{"formula": "symmetric Σ7 (321)[-111] tilt grain boundary in NiAl (CsCl structure) decorated with Co on Ni sites", "case": "solute coverage 3.26 atoms/nm²", "xc": "GGA-PBEsol", "remark": "the functionals differ on the solute's moment", "μ(Co solute) [Bohr magnetons]": 0.00}